First-principles data

hexagonal MoTe2(0001) grown on Sb2Te3(0001) by r²SCAN+rVV10 → work of separation 0.270 J/m², shortest distance across 3.76 Å, interface dipole -0.0417 eV
Xe(100) deposited on Cu2CdGeTe4(001) by r²SCAN+rVV10 with HSE06 band edges → valence offset (film less substrate) -3.36 eV, conduction offset (film less substrate) 3.09 eV
YZn(100) grown on NaF(100) by r²SCAN+rVV10 → shortest distance across 2.19 Å, interface dipole 1.61 eV
CsScHf3Zr8N16 (R-3m) by DFT (r2SCAN) → energy of formation -1.73 eV/atom
delta-tungsten mononitride (#187) by DFT (r2SCAN) → mass that the first step takes up as Ni 29.7 %
LiCl(100) grown on cubic C(100) by r²SCAN+rVV10 → shortest distance across 2.66 Å, interface dipole -0.0117 eV
P63/m Si3N4(0001) on Fd-3m Si(111) by r²SCAN+rVV10 → work of separation 2.80 J/m², shortest distance across 1.78 Å, interface dipole -0.429 eV
La2Zr2O7(110) deposited on LaTaO4(001) by r²SCAN+rVV10 with HSE06 band edges → valence offset (film less substrate) -0.478 eV, conduction offset (film less substrate) 0.0696 eV